Computed values

According to HSE06, ordered Cs0.5Rb1.5NiO2 [Amm2] has a mean nearest-neighbour (NN) distance of rubidium for a coordination number of 5 of 3.011 Å.